Within AM05, AsBN4Si [R3, #146] (remark: doubtful: it includes the strain energy of another functional's geometry) is found to have a formation energy from the elements of -0.45 eV atom⁻¹.

barium titanium nitride (BaTiN2) [I-42d, #122] was studied in HSE06, where its formation energy from the elements equals -1.33 eV atom⁻¹.